| Formula | Symmetry | Case | Theory | Remark | Result |
|---|---|---|---|---|---|
| Ge3Si | P-3m1, trigonal | (11-20) biaxial strain, ε = +1% | PET-OMAD-S (machine-learned potential) | - | strain energy 2.153 meV per atom; average of the two in-plane principal stresses (tension taken as positive) 1.547 GPa |
| Nb2CN | R-3m, rhombohedral | (0001) biaxial strain, ε = -1.5% | SevenNet-l3i5 (machine-learned potential) | - | strain energy 5.820 meV per atom; average of the two in-plane principal stresses (tension taken as positive) -5.555 GPa |
| FeMn | P4/mmm, tetragonal | (100) biaxial strain, ε = -1.5% | MEAM (force field) | - | strain energy 4.059 meV per atom; average of the two in-plane principal stresses (tension taken as positive) -3.603 GPa |
| Sn2STe | - | sheet, +2% biaxial strain in its plane | PBE | - | strain energy 7.247 meV per atom; mean in-plane 2D stress (positive = tensile) 1.163 N/m |
| Mo3WTe8 | Pmm2, orthorhombic | applied [010]–[001] shear of +4.5% | LDA | - | strain energy 4.157 meV per atom; shear stress 1.140 GPa |
| Si3GeO8 | Pmmm | +1.5% uniaxial strain along [100], other dimensions held | PET-OMat-S (machine-learned potential) | - | strain energy 3.609 meV per atom; axial stress under uniaxial loading (tensile positive) 8.936 GPa |
| Ge4S2SeTe | Pm, monoclinic | (001) biaxial strain, ε = +2% | rev-vdW-DF2 | - | strain energy 4.698 meV per atom; average of the two in-plane principal stresses (tension taken as positive) 1.599 GPa |
| Zn3CaO4 | Amm2, orthorhombic | (010) biaxial strain, ε = +2% | MACE-MPA-0+D3(BJ) (machine-learned potential) | - | strain energy 5.907 meV per atom; average of the two in-plane principal stresses (tension taken as positive) 3.398 GPa |
| Zn4MgO5 | R3m, rhombohedral | (0001) biaxial strain, ε = -2.25% | PET-OMAD-S (machine-learned potential) | - | strain energy 9.029 meV per atom; average of the two in-plane principal stresses (tension taken as positive) -5.468 GPa |
| Ti2PbSrO6 | I4mm, tetragonal | uniaxial ε_[100] = +1.5%, ε_⊥ = 0 | PET-MAD-S 1.6+D3(BJ) (machine-learned potential) | - | strain energy 2.591 meV per atom; axial stress under uniaxial loading (tensile positive) 4.473 GPa |
| Zn2SSe | P3m1, trigonal | (0001) biaxial strain, ε = +1% | SevenNet-0 (machine-learned potential) | - | strain energy 1.629 meV per atom; average of the two in-plane principal stresses (tension taken as positive) 1.178 GPa |
| 2H-WSe2 | - | (0001)-plane biaxial strain: -2.25%, cell clamped out of plane | GFN1-xTB (tight binding) | - | strain energy 12.77 meV per atom; average of the two in-plane principal stresses (tension taken as positive) -5.034 GPa |
| SnSi3Ge4 | P-43m, cubic | (111) biaxial strain, ε = -1.5% | CHGNet 0.3.0 (machine-learned potential) | - | strain energy 1.489 meV per atom; average of the two in-plane principal stresses (tension taken as positive) -0.765 GPa |
| Cu6SnGe | Pmm2 | +3% uniaxial strain along [001] | SevenNet-0 (machine-learned potential) | - | strain energy 1.568 meV per atom; axial stress under uniaxial loading (tensile positive) 1.202 GPa |
| GeSiO4 | Cmmm, orthorhombic | (100) biaxial strain, ε = +0.5% | rigid-ion Morse (force field) | - | strain energy 0.766 meV per atom; average of the two in-plane principal stresses (tension taken as positive) 2.757 GPa |
| SnGeSi2O8 | C2, monoclinic | (001) biaxial strain, ε = +1.5% | LDA | doubtful: it includes the strain energy of another functional's geometry | strain energy 6.598 meV per atom |
| Ge3Si11 | Imm2, orthorhombic | uniaxial ε_[100] = +3%, ε_⊥ = 0 | Tersoff (force field) | - | strain energy 9.795 meV per atom; axial stress under uniaxial loading (tensile positive) 5.013 GPa |
| Chevrel-phase Mo6NaSe8 | - | (10-10) biaxial strain, ε = +2% | MACE-MPA-0 (machine-learned potential) | - | strain energy 3.609 meV per atom; average of the two in-plane principal stresses (tension taken as positive) 1.294 GPa |
| In4P2AsSb | R3m | +0.8% biaxial strain in the (0001) plane | LAK | - | strain energy 1.208 meV per atom; average of the two in-plane principal stresses (tension taken as positive) 0.900 GPa |
| AlGa2As2Sb | I-4m2, tetragonal | (001) biaxial strain, ε = +0.5% | PBE | - | strain energy 0.348 meV per atom; average of the two in-plane principal stresses (tension taken as positive) 0.471 GPa |
| NiCoFe | I4mm, tetragonal | (100) biaxial strain, ε = +2% | EAM (force field) | - | strain energy 7.660 meV per atom; average of the two in-plane principal stresses (tension taken as positive) 5.299 GPa |
| V2MgO6 | C2/m, monoclinic | uniaxial ε_[100] = +1.6%, ε_⊥ = 0 | PET-MAD-S 1.6 (machine-learned potential) | - | strain energy 0.811 meV per atom; axial stress under uniaxial loading (tensile positive) 1.163 GPa |
| TiSi2O6 | C222, orthorhombic | (001) biaxial strain, ε = +2% | PBEsol | - | strain energy 4.012 meV per atom; average of the two in-plane principal stresses (tension taken as positive) 2.038 GPa |
| ZrSnSSe3 | P3m1 | +2% biaxial strain in the (0001) plane, other dimensions held | CHGNet 0.3.0+D3(BJ) (machine-learned potential) | - | strain energy 4.923 meV per atom; average of the two in-plane principal stresses (tension taken as positive) 1.596 GPa |